Simulation summary

When VCo2Bi (I4/mmm, No. 139) is calculated with r²SCAN, the largest atomic moment is 1.46 μB, the magnetisation is 0.00 T, the size of the spin polarisation at Fermi level is 0.00 % and the lead of parallel spins over the best other order is -42 meV per magnetic atom.
We ran r²SCANh on V2Fe2RuTe (I4/mmm) (remark: the magnetic order is undecided) and found that its largest atomic moment is 2.88 μB and its magnetisation is 0.22 T.
We ran r²SCAN on KGdRu3Si2As (P4/nmm, No. 129) (remark: the magnetic order is undecided) and found that its largest atomic moment is 7.08 μB, its magnetisation is 0.48 T, its size of the spin polarisation at Fermi level is 11 % and its lead of parallel spins over the best other order is 0.0 meV per magnetic atom.
We ran r²SCAN on NiRu15Si16 (Fm-3m, No. 225) and found that its largest atomic moment is 0.49 μB, its magnetisation is 0.00 T, its size of the spin polarisation at Fermi level is 0.00 % and its lead of parallel spins over the best other order is -20 meV per magnetic atom.
When La2TiN3 (Immm) is calculated with r²SCAN, the largest atomic moment is 0.21 μB, the magnetisation is 0.00 T and the lead of parallel spins over the best other order is -17 meV per magnetic atom.
When Mn2Cr(BO3)3 (C2/c, No. 15) is calculated with HSE (remark: the magnetic order is undecided), the largest atomic moment is 3.33 μB and the lead of parallel spins over the best other order is -7 meV per magnetic atom.
When Ba2Sc8Ir5Cu3 (P4/nmm, No. 129) is calculated with r²SCAN, the largest atomic moment is 0.12 μB, the magnetisation is 0.00 T, the size of the spin polarisation at Fermi level is 0.00 % and the lead of parallel spins over the best other order is -23 meV per magnetic atom.
We ran r²SCAN+U on Tm2V2O7 (P21, No. 4) (remark: 4f moments left out; the magnetic order is undecided) and found that its largest atomic moment is 0.79 μB, its magnetisation is 0.10 T and its lead of parallel spins over the best other order is -9 meV per magnetic atom.
When Ni2Pt (C2/m, No. 12) is calculated with r²SCAN, the largest atomic moment is 0.92 μB, the magnetisation is 0.61 T, the size of the spin polarisation at Fermi level is 68 % and the lead of parallel spins over the best other order is 12.9 meV per magnetic atom.
When Pb2NiF6 (I4/mmm) is calculated with r²SCAN+U, the largest atomic moment is 1.72 μB, the magnetisation is 0.00 T and the lead of parallel spins over the best other order is -57 meV per magnetic atom.
When KNb4Si8N16 (P-6m2, No. 187) is calculated with r²SCAN, the largest atomic moment is 0.25 μB and the magnetisation is 0.00 T.
When V2In2N (R-3m, No. 166) is calculated with r²SCAN, the largest atomic moment is 1.09 μB, the magnetisation is 0.00 T, the size of the spin polarisation at Fermi level is 0.00 % and the lead of parallel spins over the best other order is -83 meV per magnetic atom.
We ran r²SCAN on Na2LaNiAl21O35 (P-1, No. 2) and found that its largest atomic moment is 1.63 μB, its magnetisation is 0.00 T and its lead of parallel spins over the best other order is -2 meV per magnetic atom.
When Ca5V3O13 (P-1) is calculated with r²SCAN+U, the largest atomic moment is 0.87 μB, the magnetisation is 0.00 T and the lead of parallel spins over the best other order is -5.7 meV per magnetic atom.
We ran r²SCAN on CmTi2O6 (C2/m, No. 12) and found that its largest atomic moment is 5.69 μB and its magnetisation is 0.63 T.
We ran r²SCAN+rVV10 on LiHg2Cd8MoS12 (P1, No. 1) (remark: the magnetic order is undecided) and found that its largest atomic moment is 1.72 μB, its magnetisation is 0.06 T and its lead of parallel spins over the best other order is 0.0 meV per magnetic atom.